Calculated properties

PBE gives the (100) surface of PtNiSi2 (Pmn21) (7.0 Å film) a specific surface energy of 1.57 J m-2.
PBE gives the (100) surface of IrCuAl4 (I422) (6.1 Å film) a specific surface energy of 1.48 J m-2.
r²SCAN predicts that the (100) TaMoC<sub>2</sub> surface (Imm2, orthorhombic) (8.8-Å-thick slab) (remark: doubtful: it includes the strain energy of another functional's geometry) has a specific surface energy of 2.99 J m-2.
LDA predicts that the (100) surface of NiZnAl4 (I422) (6.0 Å film) (remark: doubtful: it includes the strain energy of another functional's geometry) has a specific surface energy of 1.28 J m-2.
LDA predicts that the (11-20) surface of Al3P2As (P3m1) (9.8 Å film) (remark: doubtful: it includes the strain energy of another functional's geometry) has a specific surface energy of 1.01 J m-2.
PET-MAD-S 1.6 (machine-learned potential) gives the (100) surface of ScZr3Si4 (Imm2) (7.6 Å film) a specific surface energy of 2.30 J m-2.
PET-OMat-S (machine-learned potential) predicts that the (110) VCo<sub>2</sub>Al surface (Fm-3m, cubic) (4.0-Å-thick slab) has a specific surface energy of 2.14 J m-2.
MACE-MPA-0 (machine-learned potential) predicts that the (001) pyrite-type PtP<sub>2</sub> surface (11.4-Å-thick slab) has a specific surface energy of 1.25 J m-2.